Calculated properties

[PBE] tetragonal AgCu2In [No. 123] (remark: without LO-TO splitting): highest-frequency Γ mode without LO–TO splitting = 176 cm-1